harmonic transition-state theory on optB88-vdW//rev-vdW-DF2 predicts that the reaction SiH3CH3* → SiH2CH3* + H* on Ni-terminated δ-Ni2Si(100) (axes b < a < c) precovered with 2.9 CH2CHCH2 per nm² (1.05 nm² cell) (remark: the same calculation in rev-vdW-DF2 missed its lab check on clean surfaces' barriers; the layer rearranges into a higher form than its reference, and a lower one may exist) has a log10 of the forward rate constant in s⁻¹ at 200 °C of 13.0, a log10 of the forward rate constant in s⁻¹ at 300 °C of 13.0, a log10 of the forward rate constant in s⁻¹ at 400 °C of 13.0, a log₁₀(k_−1/s⁻¹), reverse step, per site with θ = 1 for each reacting adsorbate, T = 300 °C of 12.5 and a log₁₀ of the reaction probability per gas-surface collision at 300 °C, without blocking by the layer of 0.0.
HSE06 gives fluorine incorporated on the oxygen sublattice paired with indium incorporated on the hafnium sublattice in m-HfO₂ (on the O site with 3 Hf neighbours at a mean 2.08 Å, net spin 1 μB at charge +1 and 0 μB at charge 0) a mass-weighted lattice relaxation ΔQ between the +1 and 0 charge states of 3.16 amu^½ Å and a largest shift in atomic position between the relaxed +1 and 0 charge states of 0.16 Å.
r2SCAN + T-matrix and Boltzmann transport gives a substitutional iodine dopant in Si (charge +2, 1 unpaired electron, no free-carrier scattering) (remark: this method missed its lab check on dopants that give free carriers; leaves out scattering by the defect's spin or reorientation) a n_defect for a 10% reduction in κ_L at 300 K of 1.7e+18 cm⁻³ and a n_defect for a 50% reduction in κ_L at 300 K of 3.6e+19 cm⁻³.
PBEsol gives the band of the O-H stretch of hydrogen-bonded OH bonded to Si (one mode per cell) at the reacting site before the step O-HfCl3* + MeNH2 → O-HfCl2(NHMe)* + HCl (earlier: HfCl4 binds at O-H and loses Cl as HCl) on α-cristobalite SiO2(101) with 4.9 single silanols per nm² (1.6 nm² cell) (remark: not checked against measurements; rough, from few k-points) a total in-plane IR intensity per cell (both components added) of 790 km/mol.
r2SCAN+rVV10//rev-vdW-DF2 gives AlHCl₂ adsorbate on NiAl(100), Al-terminated (remark: the same calculation in rev-vdW-DF2 missed its lab check on binding energies) a Gibbs adsorption energy within the harmonic approximation at 200 °C and 10 Pa of -1.47 eV, a Gibbs adsorption energy within the harmonic approximation at 300 °C and 10 Pa of -1.22 eV and a Gibbs adsorption energy within the harmonic approximation at 400 °C and 10 Pa of -0.96 eV.
r2SCAN+rVV10 gives the band of the antisymmetric N-C stretch of CH3 bonded to N (mixed with the rock of CH3 bonded to N; the 3rd highest in wavenumber of 3 such; 2 modes per cell) at the reacting site after the step Hf(NMe2)4 → Hf(NMe2)3* + NMe2* on AlN(10-10) (bare) (0.9 nm² cell) (remark: not checked against measurements; the product may have lower forms) an IR intensity per cell with the field normal to the surface of 0.1 km/mol.
r2SCAN+rVV10 on rev-vdW-DF2 geometries predicts that an ordered monolayer of C6H6O (R-OH → RO* + H*, R = phenyl, H* on a surface anion) on clean (10-10) facet of GaN (2.43 molecules per nm², 2 per cell) (remark: not checked against measurements) has a grafting energy per molecule from the vapour onto the ungrafted surface (favourable when negative) of -3.42 eV.
HSE06-D3//r2SCAN+rVV10 predicts that pyridine adsorbed on bare Ge(111), with adatoms and rest atoms (2×2) (coverage 0.60 per nm², intact) (remark: the same calculation in r2SCAN+rVV10 missed its lab check) has an adsorption energy (negative if bound) of -0.92 eV.
DD-r2SCAN predicts that fluorine incorporated on the oxygen sublattice in HfO₄Zr (Pc, No. 7) (on the O site with 1 Hf + 2 Zr neighbours at a mean 2.11 Å, net spin 0 μB at charge +1 and 1 μB at charge 0, in a metastable form at charge +1) has a mass-weighted lattice relaxation ΔQ between the +1 and 0 charge states of 1.86 amu^½ Å and a largest shift in atomic position between the relaxed +1 and 0 charge states of 0.18 Å.
r²SCAN gives lithium incorporated on the magnesium sublattice paired with nitrogen incorporated on the oxygen sublattice in MgO (charge +3, Cs symmetry, local vibrational mode: the 3rd highest of 3, shared by the defect's Li and N) (remark: its lab check passed, but had no case like this) a harmonic frequency ω of 759 cm⁻¹, a ν̃_harm (¹⁴N → ¹⁵N at the defect's N) of 754 cm⁻¹ and an ω_harm (⁶Li substituted for ⁷Li at the defect Li) of 802 cm⁻¹.
PW6B95-D3(BJ)//ωB97X-D3(BJ) predicts that the reactant complex of the gas-phase protolysis Ru(acac)2(CO)2 + HCOOH → Ru(HCOO)(acac)(CO)2 + Hacac (singlet; Hacac: acetylacetone (enol), acac: acetylacetonate) (remark: not checked against measurements) has a H_rel (298 K, separated reactants as zero) of -44.5 kJ mol⁻¹.
harmonic transition-state theory on optB88-vdW//rev-vdW-DF2 predicts that the dissociation of adsorbed CH₃CH(CH₃)NCHCHNC(CH₃)CH₃ into adsorbed CH₃C(CH₃)NCHCH and CH₃CH(CH₃)N on the Al-terminated Ni₂Al₃(10-11) surface (remark: the same calculation in rev-vdW-DF2 missed its lab check on barriers) has a log10 of the forward rate constant in s⁻¹ at 200 °C of 2.2, a log10 of the forward rate constant in s⁻¹ at 300 °C of 4.1, a log10 of the forward rate constant in s⁻¹ at 400 °C of 5.5 and a log₁₀(k_−1/s⁻¹), reverse step, per site with θ = 1 for each reacting adsorbate, T = 300 °C of -1.6.
transition-state theory on PBEsol with r2SCAN+rVV10's prefactor predicts that a single Mg adatom on a MoSe₂ monolayer (remark: the same calculation in r2SCAN+rVV10 missed its lab check on barriers) has a jump rate per path along the easiest diffusion direction at 25 °C of 1.2e+11 s⁻¹.
r2SCAN with semicore states predicts that an O atom (bonded to 1 In, 1 Ga and 1 Zn at 1.83 to 2.13 Å) in non-crystalline In–Ga–Zn oxide with [In]:[Ga]:[Zn] = 10:1:1 (defect-free, quenched sample 7) (remark: such values missed their lab check; a learned potential made the glass; the sign means little, as η is near 1) has a ¹⁷O C_Q of -4.38 MHz.
r²SCAN predicts that interstitial O in amorphous In-Ga-Zn oxide (In:Ga:Zn = 5:1:6) (mean over sites) (remark: a learned potential made the glass; not checked against measurements; it may sooner change its charge at most sites; a lower hop is often missed) has a lowest single-hop barrier (charge 0, the O-O bond passes to another pair of O) of 1.07 eV.
rev-vdW-DF2 gives the reaction Al(CH3CH(CH2)CH3)(acac)* → Al(CH3CH(CH2)CH3)* + acac* on Al/Cu-terminated η2-CuAl(001) (axes b < c < a) (acac: acetylacetonate) a breaking Al-O bond distance at the TS of 3.06 Å, an imaginary frequency of the transition state (magnitude, rigid slab) of 36 cm⁻¹ and a ZPE correction to the forward barrier of -0.02 eV.
r2SCAN+rVV10 gives N₂ on hydroxylated w-ZnO(0001) with 5.6 bridge-bonded OH per nm² (coverage 0.92 per nm², intact) (remark: the slab has an unscreened polarization field) a surface deformation energy of 0.00 eV, an E_def(adsorbate) of 0.00 eV, a ΔE_int of the deformed adsorbate and slab of -0.18 eV, a non-local dispersion part of the adsorption energy of -0.12 eV, a change in vibrational zero-point energy (ZPE) due to adsorption of 0.02 eV and a harmonic wavenumber of the highest-frequency adsorbate mode of 2408 cm⁻¹.
r²SCAN predicts that a (001) slab of PdSi (Pnma, No. 62) (MnP-type structure, axes b < a < c, 18.4 Å slab, with a stepped cut in a cell of 6.56 × 6.56 Å at 116°) has an E_vac − E_F of 4.94 eV.
rev-vdW-DF2 gives an ordered monolayer of the amine C10H6F17N (R-NH2 → RNH2*, R = 1H,1H,2H,2H-perfluorodecyl) on bare (001)-oriented monoclinic ZrO₂ surface (remark: this kind of calculation missed its lab check; at one density or more, includes a rearrangement of the surface) a most favourable monolayer density in terms of energy per molecule (of 1.86, 2.48 and 3.73) of 2.48 molecules/nm².
r²SCAN gives a Ga dangling bond (backed by two As and one O) with Si in place of the Ga near the interface of Al2O3 on Ga-terminated GaAs(001) (0.5 Å into the GaAs from interface 2, the lower cation-terminated (001) face of GaAs against Al2O3) (remark: one site in one model; shallow levels aren't counted) an energetically favoured charge state with E_F at the top of the GaAs valence band of 1 e and a q (E_F at GaAs CBM) of 0.00 e.
r2SCAN+rVV10 predicts that one Ne atom in Y₂Si₂O₇ with an amorphous structure (at one cell's lowest site, centred 2.56 Å from the nearest atom of the undisturbed glass, closest contact Ne to O 2.64 Å, at rest) (remark: a learned potential made the glass) has a neon partial charge from Bader analysis of -0.04 e, a Δr_max of the host atoms of 0.13 Å and a strain energy of the glass network of 0.02 eV.
r2SCAN on r2SCAN+rVV10 geometries gives a Ta atom (bonded to H and 5 Cl) of intact adsorbed TaCl5 on Si0.5Ge0.5(100)-(2×1), with one H on each dimer atom (coverage 0.82 per nm²) (remark: one random arrangement of the alloy) a ground-state q_Bader(Ta) of 2.47 e.
LC-ωPBE-D3(BJ)/SMD//B3LYP-D4 predicts that peracetic acid oxidation of the Si–H bond of the Si model cluster SiH₂(SiH₃)–H in aqueous solution (3 further explicit waters, etchant at 1 mol/L, an alternative to the lowest path found, multistep oxidation) (remark: this method missed its lab check) has a largest free energy barrier at 25 °C measured from the reactants or any preceding minimum of 161.3 kJ mol⁻¹.
PBEsol (partly with r2SCAN force constants) + T-matrix and Boltzmann transport predicts that lithium incorporated on the silicon sublattice in beta-CSi (charge -1, 2 unpaired electrons, no free-carrier scattering, 1e20 defects/cm³) (remark: the same calculation in r2SCAN missed its lab check on dopants that give free carriers; the defect's scattering is probably a little low; leaves out scattering by the defect's spin or reorientation; may not be converged in the phonon mesh; rough, as its electronic state depends on the k-points; sensitive to a small gap between the defect's levels) has a phonon thermal conductivity at 300 K with mean free paths limited to 20 nm by boundary scattering of 28.5 W/mK, a phonon thermal conductivity at 300 K with mean free paths limited to 100 nm by boundary scattering of 60.9 W/mK and a phonon thermal conductivity at 300 K with mean free paths limited to 1000 nm by boundary scattering of 108 W/mK.